First-principles data

Cu$_2$CdSnTe$_2$Se$_2$ (space group Fmm2)
functional: r2SCAN+rVV10
volume: 26.9 Å³ per atom

Y10In3Bi3 (space group P-62m)
functional: r2SCAN+rVV10
bulk modulus: 63 GPa